Within r2SCAN+U, silver manganese fluoride (Ag2MnF6) in P-3, no. 147 is found to have an elastic constant (C11) of 54.5 GPa, an elastic constant (C12) of 29.8 GPa, an elastic constant (C13) of 15.6 GPa, an elastic constant (C33) of 29.7 GPa, an elastic constant (C44) of 10.3 GPa and an elastic constant (C14) of -0.7 GPa. Within hybrid DFT (HSE06), TlYCrBr6 in C2 is found to have a sizes of the largest moments within atomic spheres (Cr) of 3.58 μB. Within DFT (r2SCAN), Ba2H3I in P-3m1, no. 164 is found to have an electrons per atom (filled shells, Ba 5p) of 6.0, a band centre from the valence band top (filled shells, Ba 5p) of -12.73 eV, an electrons per atom (filled shells, H 1s) of 1.6, a band centre from the valence band top (filled shells, H 1s) of -1.90 eV, an electrons per atom (filled shells, I 5p) of 5.7 and a band centre from the valence band top (filled shells, I 5p) of -3.07 eV. Within hybrid DFT (HSE06), monoclinic rubidium dihydrogen phosphate in P21/m, no. 11 is found to have a calculated least direct gap of 7.23 eV and a calculated band gap with spin-orbit coupling of 7.07 eV. Within DFT (r2SCAN), intermetallic Y6Zn5In in Immm, no. 71 is found to have an interband ε2 (0.5 eV) of 21, an interband ε2 (0.75 eV) of 7.1, an interband ε2 (1 eV) of 10, an interband ε2 (1.25 eV) of 22, an interband ε2 (1.5 eV) of 23 and an interband ε2 (2 eV) of 19. Within r2SCAN+rVV10, chromium titanium telluride (CrTi4Te8) in C2/m, no. 12 is found to have a plasma frequency of 1.20 eV, a rms Fermi velocity of 1.82 ×10⁵ m/s, a resistivity times mean free path of 68.9 ×10⁻¹⁶ Ω m², a lowest plasma frequency of 0.85 eV, a highest plasma frequency of 1.42 eV and a resistivity times mean free path along best axis of 50.5 ×10⁻¹⁶ Ω m². Within DFT (r2SCAN), intermetallic Y3Co2In in P4/mmm, no. 123 is found to have a reflectance (450 nm) of 50 %, a reflectance (550 nm) of 49 %, a reflectance (633 nm) of 48 % and a reflectance (650 nm) of 49 %. Within r2SCAN+rVV10, C13H20O3 in P-1, no. 2 is found to have a distance to the next valence band of 0.02 eV. Within DFT (r2SCAN), intermetallic CoPdPt in Cmcm, no. 63 is found to have an elastic constant (C44) of 93.9 GPa, an elastic constant (C55) of 84.9 GPa and an elastic constant (C66) of 38.5 GPa. Within r2SCAN+rVV10, rubidium silver rhodium chloride (Rb2AgRhCl6) in Fm-3m, no. 225 is found to have an elastic constant (C11) of 71.4 GPa, an elastic constant (C12) of 25.5 GPa and an elastic constant (C44) of 14.0 GPa. Within r2SCAN+U+rVV10, FeIBr in P-1 is found to have a field gradient Vzz (Fe) of 18.7 ×10²¹ V/m², a field gradient's asymmetry (Fe) of 0.32, a field gradient Vzz (I) of -28.2 ×10²¹ V/m², a field gradient's asymmetry (I) of 0.10, a quadrupole coupling size (I) of 469 MHz and a highest NQR line (I) of 140 MHz. Within DFT (r2SCAN), intermetallic Ba2RhPtSn4 in Amm2, no. 38 is found to have a bulk modulus of 59 GPa. Within r2SCAN+rVV10, In3SbS6 in P21/m is found to have a calculated least direct gap of 1.87 eV and a calculated band gap with spin-orbit coupling of 1.82 eV. Within r2SCAN+rVV10, dimorphite (tetraarsenic trisulfide) is found to have a calculated least direct gap of 2.12 eV. SrHfBi2 in R-3m was studied in r2SCAN+rVV10, where its wavelength (dip in reflectance) equals 560 nm and its reflectance (dip in reflectance) equals 33 %. lanthanum magnesium rhodium phosphide (La2MgRh4P3) in P-4m2, no. 115 was studied in DFT (r2SCAN), where its resistivity times mean free path along worst axis equals 35.3 ×10⁻¹⁶ Ω m². Within DFT (r2SCAN), TiTaNiPt in P4mm is found to have an electrons per atom (filled shells, Pt 5d) of 8.9 and a band centre from the Fermi level (filled shells, Pt 5d) of -3.79 eV. yttrium titanium tin oxide (Y4Ti3SnO14) in R-3m, no. 166 was studied in DFT (r2SCAN), where its nearest neighbours (Ti–O) equals 1.96 Å, its nearest neighbours (Sn–O) equals 2.05 Å and its nearest neighbours (Y–O) equals 2.18 Å. BaBS3 in P1, no. 1 was studied in r2SCAN+rVV10, where its mean electron mass equals 1.30 electron masses. potassium neptunium fluoride (KNpF6) in R-3m, no. 166 was studied in r2SCAN+U, where its nearest neighbours (Np–F) equals 2.07 Å and its nearest neighbours (K–F) equals 2.64 Å. Within DFT (r2SCAN), intermetallic Zr4MnBi in Pnma, no. 62 is found to have a sizes of spin moments (with spin-orbit coupling, Mn) of 2.93 μB. Within r2SCAN+rVV10, C18H6F18N2 in P-1 is found to have an energy of formation of -0.9 eV per atom. La3O3(AsO4) in C2/m, no. 12 was studied in DFT (r2SCAN), where its mean Bader charge (La) equals 2.17 e, its mean Bader charge (As) equals 2.79 e and its mean Bader charge (O) equals -1.33 e. europium manganese oxide (EuMn2O5) in Pbam, no. 55 was studied in hybrid DFT (HSE06), where its sizes of the largest moments within atomic spheres (Eu) equals 5.91 μB and its sizes of the largest moments within atomic spheres (Mn) equals 3.27 μB.